First-principles data

Formula	System	Theory	Remark	Result
SiCl(ads) on Si-terminated t-WSi2(112) (O precoverage = 12.9 nm⁻²)	1.24 nm² surface supercell	RPBE//rev-vdW-DF2	the same calculation in rev-vdW-DF2 missed its lab check on clean surfaces; the surface itself rearranges; the layer rearranges into a higher form than its reference, and a lower one may exist; an adsorbed state may be short-lived; may include a further rebuilding of the surface	formation energy referenced to gas-phase SiH4, HCl and H2 0.43 eV; change in E_ads with respect to the pristine surface (positive = less strongly bound) 1.07 eV
Ir(100) with adsorbed CH2CHCH	-	r²SCAN+rVV10//rev-vdW-DF2	the same calculation in rev-vdW-DF2 missed its lab check	E_f (vs. CH4(g), H2(g)) 1.56 eV
NiCl adsorbed on Ni-terminated δ-Ni2Si(100) (axes b < a < c) precovered with 22.9 Ni per nm²	1.05 nm² cell	r²SCAN+rVV10//rev-vdW-DF2	the same calculation in rev-vdW-DF2 missed its lab check on clean surfaces; may include the slab's own magnetism	formation energy referenced to solid Ni and gas-phase HCl and H2 -1.68 eV; change in E_ads with respect to the pristine surface (positive = less strongly bound) -0.23 eV
O vacancy near the SiO2/Al0.25Ga0.75N interface, polar faces of Al0.25Ga0.75N	5.6 Å into the amorphous SiO2 from interface 1, the metal face, (0001), of Al0.25Ga0.75N against SiO2, at a site bonded to 2 Si, Fermi level at the VBM of Al0.25Ga0.75N, against O2 molecules	HSE	one site in one model; not checked against measurements	E_form(q = 0) 6.31 eV
O_i in a-In-Ga-Zn-O (In:Ga:Zn = 1:1:2)	at a site where it rests at charge 0 as a peroxide ion, with O bonded to Zn at 1.97 Å, In at 2.17 Å, and O bonded to Zn at 2.06 Å, Zn at 2.06 Å, Zn at 2.41 Å, Fermi level at the conduction band minimum, against ½O2	r²SCAN	a learned potential made the glass; not checked against measurements, and a related check on crystals missed; a single hole may be bound too weakly; one site in one model	E_form, charge state -1 0.28 eV
Zn-on-Hf substitutional defect near the amorphous HfO2/amorphous InGaZnO4 heterointerface	2.6 Å into amorphous HfO2 from interface 2, site bonded to 6 O, EF at the VBM of amorphous InGaZnO4, vs hcp Zn and hcp Hf	r²SCAN	one site in one model; includes a wider rearrangement of the stack; not checked against measurements	E_form(q = 0) 9.26 eV
OH coadsorbed with acac on Mo(321) (acac preadsorbed at 1.8 nm⁻²)	1.67 nm² cell, acac: acetylacetonate	r²SCAN+rVV10//rev-vdW-DF2	the same calculation in rev-vdW-DF2 missed its lab check on clean surfaces; the layer has a lower arrangement that the search missed	E_f (vs. H2O(g), H2(g)) -1.98 eV
O vacancy holding one H in amorphous In-Si oxide (In:Si = 14:1)	mean over sites, Fermi level at the conduction band minimum, against ½O2 and ½H2	HSE06 (relaxed in HSE06)	a learned potential made the glass; not checked against measurements; some of its traps are shallow in r2SCAN, and may ionise in a larger cell; at some sites another trap is over 1 eV lower	E_form, charge state -1 4.85 eV
near-interface V_Mo in a-HfO2/1L MoS2	3.0 Å into the monolayer MoS2 from interface 1, at a site bonded to 6 S, Fermi level at the VBM of monolayer MoS2, against bcc Mo	r²SCAN+rVV10	one site in one model; the carrier is trapped on other atoms nearby; not checked against measurements	E_form(q = -1) 8.18 eV
SiClN(CH3)2 adsorbed on the Si-terminated HfSi(210) surface (b < c < a)	-	optB88-vdW//rev-vdW-DF2	the same calculation in rev-vdW-DF2 missed its lab check	ΔE_form against gas-phase CH4, NH3, SiH4, HCl and H2 -0.92 eV
extra hydrogen atom in an interstitial position near the boundary between HfO2 (amorphous) and WS2 (monolayer)	0.4 Å into the monolayer WS2 from interface 2, bonded to 1 O at charge +1, bonded to 1 Hf at charge -1, Fermi level at the VBM of monolayer WS2, against H2 molecules	HISS	one site in one model; not checked against measurements	E_form(q = +1) -2.53 eV; E_form(q = 0) 1.90 eV; E_form(q = -1) 3.27 eV
NH2NH adsorbed on Rh(111) precovered with 1.3 hfac per nm²	1.57 nm² cell, hfac: hexafluoroacetylacetonate	r²SCAN+rVV10//rev-vdW-DF2	the same calculation in rev-vdW-DF2 missed its lab check on clean surfaces; the slab's lower magnetic state isn't used	E_f (vs. NH3(g), H2(g)) 0.12 eV
near-interfacial O_i defect in an a-HfO2/a-SiO2 stack	1.3 Å into the amorphous HfO2 from interface 1, bonded to 3 Hf at charge +1, bonded to 1 Hf + 1 Si at charge -2, Fermi level at the VBM of amorphous HfO2, against O2 molecules	r²SCAN	one site in one model; includes a wider rearrangement of the stack; not converged with the cell's size; its depth differs with its charge; not checked against measurements	E_form(q = -1) 2.36 eV; E_form(q = -2) 2.74 eV
N vacancy in the interfacial region of pseudomorphic Al0.5Ga0.5N on GaN(0001)	1.6 Å into the GaN from interface 1, the Ga face, (0001), of GaN against Al0.5Ga0.5N, at a site bonded to 4 Ga, Fermi level at the VBM of GaN, against N2 molecules	HSE	one site in one model; not checked against measurements	E_form(q = +3) 0.19 eV; E_form(q = +2) 0.67 eV; E_form(q = +1) 1.08 eV; E_form(q = 0) 4.18 eV; E_form(q = -1) 7.35 eV
surface-bound AlHCl on aluminum-terminated Ni2Al3(10-11)	-	rev-vdW-DF2	this method missed its lab check	formation energy from bulk Al and gaseous HCl -2.05 eV
cyclo[CH(SiI2)CHCHCHCH] on Mo/Si-terminated (110)-oriented tetragonal MoSi2	-	r²SCAN+rVV10//rev-vdW-DF2	the same calculation in rev-vdW-DF2 missed its lab check; some starts fell apart, so it may be short-lived	formation energy w.r.t. HI(g) + SiH4(g) + CH4(g) + H2(g) 1.76 eV
interstitial O near the interface of HfO2 on Si(001)	0.9 Å into the amorphous HfO2 from interface 2, the lower (001) face of Si against HfO2, bonded to 1 Hf + 1 Si at charge 0, bonded to 1 Hf + 1 Si at charge -2, Fermi level at the VBM of Si, against O2 molecules	HSE	one site in one model; not checked against measurements	E_form(q = -2) -0.21 eV
Ni(tmeda)Cl adsorbed on Ni/Si-terminated NiSi(010) (axes b < a < c)	tmeda: tetramethylethylenediamine	r²SCAN+rVV10//rev-vdW-DF2	the same calculation in rev-vdW-DF2 missed its lab check	energy of formation from Ni(s), CH4(g), NH3(g), HCl(g) and H2(g) 3.18 eV
near-interface Si vacancy in Si2N2O/Si(001)	in Si, d = 2.3 Å from interface 1, site CN = 4 (Si), EF − EV(Si) = 0, referenced to Si	HSE	one site in one model; a nearby site is lower; a lower state of another sort isn't counted; includes a wider rearrangement of the stack; not checked against measurements	E_form(q = +1) 2.33 eV
an O vacancy near the interface of Al2O3 on As-terminated GaAs(001)	2.5 Å into the amorphous Al2O3 from interface 1, the upper As-terminated (001) face of GaAs against Al2O3, at a site bonded to 3 Al, Fermi level at the VBM of GaAs, against O2 molecules	HISS	one site in one model; not checked against measurements	E_form(q = +1) 7.46 eV; E_form(q = 0) 6.89 eV
N-on-O substitutional defect near the amorphous Al2O3/amorphous InGaZnO4 heterointerface	2.6 Å into the amorphous Al2O3 from interface 2, at a site bonded to 2 Al, Fermi level at the VBM of amorphous InGaZnO4, against N2 molecules and O2 molecules	HSE	one site in one model; includes a wider rearrangement of the stack; not converged with the cell's size; an unsure charge correction; its depth differs with its charge; not checked against measurements	E_form(q = +4) -1.45 eV
near-interfacial oxygen vacancy in the HfO2/GaN(0001) system	3.5 Å into amorphous HfO2 from interface 2 (N face, (000-1), of GaN), site bonded to 4 Hf, EF at the GaN VBM, relative to O2 molecules	r²SCAN	one site in one model; includes a wider rearrangement of the stack; a nearby site is lower; a lower state of another sort isn't counted; not converged with the cell's size; a lower structure may be missing; not checked against measurements	E_form(q = +2) -0.21 eV
interstitial O2 molecule in a-GaZnO with Ga:Zn = 1:2	adjacent to a void, where the 0 charge state is a spin-triplet O2 molecule with one O coordinated to no cation and the other to Zn at 2.49 Å, Fermi energy at the conduction band edge, with respect to gaseous O2	HISS	a learned potential made the glass; not checked against measurements, and a related check on crystals missed; without dispersion; one site in one model	E_form, charge state 0 0.41 eV; E_form, charge state -1 -0.64 eV; E_form, charge state -2 -1.58 eV
H_i near the interfaces of ZrO2 with a SiO2 interlayer on Si(001)	2.1 Å into the amorphous SiO2 from interface 2, the first interface of SiO2 with ZrO2, bonded to 1 O at charge +1, bonded to 1 Zr at charge -1, Fermi level at the VBM of Si, against H2 molecules	HISS	one site in one model; not checked against measurements	E_form(q = +1) -0.46 eV; E_form(q = 0) 2.35 eV; E_form(q = -1) 0.89 eV